A V(C)-H(i) pair in 4H-SiC [P63mc] (4H, q = +3, C site (4 × Si at 1.89 Å)) was studied in r²SCAN (remark: such values missed their lab check), where its initial-state shift in C 1s core-electron binding energy (ΔCEBE) from its perfect-crystal value, for a single atom 2.9 Å from the defect center equals 1.29 eV, its mean C 1s BE shift vs. defect-free bulk in the initial-state approximation (2 atoms 3.0 Å from the defect centre, lower-valued of 2 groups at this distance) equals 1.35 eV, its initial-state ΔEB(C 1s) w.r.t. perfect crystal (one atom at r = 3.0 Å from defect center, higher-valued of 2 site types at this r) equals 1.46 eV, its C 1s ΔBE (initial state, defective minus perfect crystal, 3-atom average at 3.1 Å from the defect center) equals 1.47 eV, its initial-state C 1s BE shift vs. pristine bulk (one atom at 3.2 Å from the defect center, lower-valued of 2 distinct environments there) equals 1.45 eV and its C 1s BE(defective) − BE(pristine), initial state only, 2-atom mean for the higher-valued of 2 kinds of site at 3.2 Å from the defect centre equals 1.53 eV.
A H(i)-H(i) pair in cubic diamond (C) (defect charge of 0) was studied in r²SCAN (remark: such values missed their lab check), where its C 1s ΔBE (initial state, defective minus perfect crystal, 3-atom average at 3.7 Å from the defect center) equals -0.16 eV.